First-principles data

- the aqueous cleavage of the Sn-O bond of Sn(OH)2F-OSn(OH)3 (a cluster model of SnO2) by acid hydrolysis with H3O⁺, 3 further explicit waters, etchant at 1 mol/L, hydrolysis: LC-ωPBE-D3(BJ)/SMD//B3LYP-D4 (remark: this method missed its lab check; includes the metal's uptake of water; the metal may hold too few waters; forms with a further bridge, which can be much lower, were left out) Gibbs free energy of the reactant complex relative to the separated reactants at 25 °C -105.0 kJ mol⁻¹, G(TS) − ΣG(isolated reactants) for Sn–O bond cleavage at 25 °C -53.3 kJ mol⁻¹